First-principles data

orthorhombic As2 Ba2 Mg1 (Cmc21, No. 36) | r2SCAN meta-GGA | formation energy: -1.27 eV per atom
pyrophyllite dehydroxylate (Al2Si4O11) | PBEsol+D3(BJ) (remark: doubtful: it includes the strain energy of another functional's geometry) | formation energy: -2.82 eV per atom
trigonal Au1 Co2 Cu1 Sn4 (P-3m1, No. 164) | AM05 | formation energy: -0.13 eV per atom
orthorhombic Ag2 Hg1 Se4 Sn1 (Pmn21, No. 31) | DFT (PBEsol) | formation energy: -0.20 eV per atom
YPt2Sb (P63/mmc) | MS0 | formation energy: -1.05 eV per atom
orthorhombic Co1 Nb1 Ni1 (Cmcm, No. 63) | optB88-vdW | formation energy: -0.25 eV per atom
tetragonal Ga4 Ge2 La2 Ni1 (I4/mmm, No. 139) | DFT (PBEsol) | formation energy: -0.62 eV per atom
WSnS4 (Cm) | r2SCAN+D3(BJ) | formation energy: -0.42 eV per atom
orthorhombic ordered In0.5Ga0.5S0.5Te0.5 (Ima2, No. 46) | DFT-LDA (remark: doubtful: it includes the strain energy of another functional's geometry) | formation energy: -0.24 eV per atom
orthorhombic Lu1 Nb2 Sc1 Si2 (Ima2, No. 46) | DFT (PBEsol) | formation energy: -0.67 eV per atom
tetragonal Hf1 O6 Pb2 Sr1 (P4mm, No. 99) | HSE06 hybrid DFT | formation energy: -2.16 eV per atom
LaPdInGa2 (Imm2) | BEEF-vdW | formation energy: -0.63 eV per atom
rhombohedral H1 Rb1 Se1 Zn1 (R-3m, No. 166) | DFT-LDA | formation energy: -0.69 eV per atom
rhombohedral Al2 As1 N1 (R-3m, No. 166) | SOGGA | formation energy: -0.22 eV per atom
Ti4Mn3Fe (I4/mmm), I4/mmm order with 50% unlike pairs | mBEEF (remark: doubtful: it includes the strain energy of another functional's geometry) | formation energy: -0.16 eV per atom
Sn3Ge3S2Te4 (Pm) | MS-PBEl (remark: doubtful: it includes the strain energy of another functional's geometry) | formation energy: -0.13 eV per atom
SbGa3S4Te2 (Cm) | PET-MAD-S 1.6 (machine-learned potential) | formation energy: -0.51 eV per atom
monoclinic Cl8 K2 Mg2 Pd1 (C2/m, No. 12) | HSE06 hybrid DFT (remark: doubtful: it includes the strain energy of another functional's geometry) | formation energy: -1.68 eV per atom
tetragonal ordered SnS0.2Se0.8 (I4/m, No. 87) | DFT-LDA (remark: doubtful: it includes the strain energy of another functional's geometry) | formation energy: -0.45 eV per atom
orthorhombic C1 Ge3 Pb2 Si2 (Cmm2, No. 35) | r2SCAN+rVV10 (remark: doubtful: it includes the strain energy of another functional's geometry) | formation energy: 0.45 eV per atom
tetragonal Mo4 Ni1 Ti5 (P4/mmm, No. 123) | DFT (PBEsol) | formation energy: -0.14 eV per atom
EuPtAs2 (Cmcm) | PET-OMat-S (machine-learned potential) | formation energy: -0.86 eV per atom
monoclinic As1 Bi2 S2 (C2/m, No. 12) | MACE-MPA-0 (machine-learned potential) | formation energy: -0.23 eV per atom
Fe3Co2Pd (P-3m1) | revTPSS (remark: doubtful: it includes the strain energy of another functional's geometry) | formation energy: 0.03 eV per atom
monoclinic Mo1 S8 Sn2 Zr1 (C2/m, No. 12) | GAM (remark: doubtful: it includes the strain energy of another functional's geometry) | formation energy: -0.35 eV per atom
orthorhombic B1 Ga1 O4 Pb1 (Pnma, No. 62) | MACE-MPA-0 (machine-learned potential) | formation energy: -2.07 eV per atom
orthorhombic Hf1 Pt6 Y1 (Amm2, No. 38) | r2SCAN meta-GGA | formation energy: -1.14 eV per atom
cubic Bi2 C4 Li6 O16 S1 (Fd-3, No. 203) | MACE-MPA-0 (machine-learned potential) | formation energy: -1.72 eV per atom
cubic Pd1 Ru1 Ti6 (Pm-3, No. 200) | MS-PBEl | formation energy: -0.33 eV per atom
rhombohedral C3 Ti2 W2 (R-3m, No. 166) | r2SCAN meta-GGA | formation energy: -0.36 eV per atom
monoclinic C9H10N2 (P21, No. 4) | optB88-vdW (remark: doubtful: it includes the strain energy of another functional's geometry) | formation energy: -0.06 eV per atom
tetragonal B2 Ce1 Ti2 (I4/mmm, No. 139) | DFT (PBEsol) | formation energy: -0.26 eV per atom